Computed values

## wurtzite indium(III) nitride (P6₃mc)
PET-MAD-S 1.6 (machine-learned potential) results
bulk modulus B: 139 GPa
experimental value: bulk modulus = 140 GPa (wurtzite, 300 K, adiabatic, derived from measured elastic constants)